Computed values

* KGaSnSe4 in I222, on the r2SCAN+rVV10 structure: G0W0@r2SCAN calculated band gap 3.29 eV; vs expt.: KGaSnSe4 (γ, cubic, Pa-3): band gap = 2.1 eV